Computed values

h-BN (space group P6$_3$/mmc), boron–nitrogen divacancy (V$_{\mathrm{B}}$–V$_{\mathrm{N}}$) / PBE0 (remark: v_B can rearrange into a lower defect) / pairing energy (positive = bound) for (V$_{\mathrm{B}}$-V$_{\mathrm{N}}$)$^{×}$ formed from V$_{\mathrm{B}}$′ + V$_{\mathrm{N}}^{•}$ 4.69 eV / pairing energy (positive = bound) for (V$_{\mathrm{B}}$-V$_{\mathrm{N}}$)′ formed from V$_{\mathrm{B}}$′ + V$_{\mathrm{N}}^{×}$ 5.99 eV
Ag$_2$O$_3$S (space group P2$_1$/c), F substitutional on O (F$_{\mathrm{O}}$), site 4e at 0.35 0.22 0.78 / hybrid DFT (HSE06) / E(+/0) - E$_{VBM}$ 1.97 eV / E$_{CBM}$ - E(+/0) 1.54 eV / E(0/-) - E$_{VBM}$ 1.98 eV / E$_{CBM}$ - E(0/-) 1.53 eV
Cl$_2$O$_3$RbSeY (space group P$\bar{1}$), (011) surface, Cl-terminated, with O beneath / DFT (r2SCAN) / height of occupied surface states above the valence-band maximum (VBM) 0.26 eV / isotropic surface stress f (tensile positive) 0.5 N/m
BaCaZnP2 (space group Cmc21), interstitial H / hybrid DFT (HSE06) / E(+/-) - E$_{VBM}$ 0.87 eV / E$_{CBM}$ - E(+/-) 0.33 eV
tetragonal rutile O$_2$Sn, N–H complex (N$_{\mathrm{O}}$–H$_{\mathrm{i}}$) / PBE0 (remark: N_O–H_i(+5) may not be converged; the host may rearrange around N_O–H_i(+5); N_O(+4) may not be converged; the host may rearrange around N_O(+4)) / pairing energy (positive = bound) for (N$_{\mathrm{O}}$-H$_{\mathrm{i}}$)$^{•••••}$ formed from N$_{\mathrm{O}}^{••••}$ + H$_{\mathrm{i}}^{•}$ -1.05 eV
LaY3Se6 (space group P21/m), (001) surface, ending in Se over YSe / r2SCAN+rVV10 / E$_{surf}$ 0.98 J/m²
C$_{12}$H$_{18}$Cu$_4$I$_4$N$_4$ (space group P$\bar{1}$) / r2SCAN+rVV10 / energy cost of exfoliation per unit area (ΔE$_{exf}$) 21.2 meV/Å² / E$_{exfol}$/atom 38 meV atom⁻¹ / ionization potential of the 2D sheet 3.64 eV / χ (monolayer) 1.65 eV
Mg$_2$N$_3$P (space group Cmc2$_1$), H in an interstitial position (H$_{\mathrm{i}}$), in the growth that favours it most / r2SCAN with HSE06 band edges / formation energy (E$_F$ = E$_g$/2) 2.29 eV
As$_5$ITe$_7$ (space group Cm), (20$\bar{1}$) surface, Te-terminated, with Te and As beneath, from the bulk band edges / r2SCAN+rVV10 / ionization potential 4.69 eV
kagome FeSn (space group P6/mmm), dilute Al solute / DFT (r2SCAN) (remark: it replaces Sn) / dissolution enthalpy under solute-saturated conditions 0.34 eV / relaxation volume ΔV$_{rel}$ -8.5 Å³ per solute atom / solute magnetic moment -0.1 μB
ordered Cd$_{0.5}$Zn$_{0.5}$Se (space group P3m1), Li substitutional on Cd (Li$_{\mathrm{Cd}}$) / r2SCAN+rVV10 with HSE06 band edges / E(0/-) - E$_{VBM}$ 0.11 eV / E$_{CBM}$ - E(0/-) 1.65 eV
Mn$_x$Zr$_{1-x}$Pt$_3$ (x = 0.5) (space group Pm$\bar{3}$m), substitutionally disordered alloy / DFT (r2SCAN) / ⟨d$_{NN}$(Mn–Pt)⟩ 2.80 Å / ⟨d$_{NN}$(Zr–Pt)⟩ 2.82 Å